DD-PBE0 on HSE06 geometries predicts that Ag on Al's site in α-Al2O3 (R-3c) (charge 0, spin 1, about C3 symmetry, nucleus: Ag with 6 O at 2.04 to 2.13 Å, part of the defect and with the most spin) has a net unpaired spin inside the atomic Voronoi polyhedron of 0.877 electrons.

r²SCAN on HSE06 geometries gives Mn_Si in 3C-SiC (3C polytype, charge -2, spin 5/2, about Td symmetry, nucleus: C with 3 Si at 1.82 Å and 1 Mn at 2.06 Å, 2.06 Å from the atom with the most spin, mean of 4 alike) a net unpaired spin inside the atomic Voronoi polyhedron of 0.045 electrons.

PBEsol on HSE06 geometries gives the Hᵢ–Ga_As center in zincblende GaAs (F-43m) (charge 0, spin 1/2, about Cs symmetry, nucleus: As with 4 Ga at 2.44 to 2.47 Å, 3.95 Å from the atom with the most spin, mean of 2 alike) a net unpaired spin inside the atomic Voronoi polyhedron of 0.036 electrons.

hybrid DFT (HSE06) gives the In_Sn–In_Sn center in rutile SnO₂ (charge -1, spin 1/2, about Cs symmetry, nucleus: Sn with 6 O at 2.05 to 2.08 Å, 4.76 Å from the atom with the most spin, mean of 2 alike) a net unpaired spin inside the atomic Voronoi polyhedron of 0.000 electrons and an integrated d spin density inside the atomic PAW sphere of 0.001 electrons.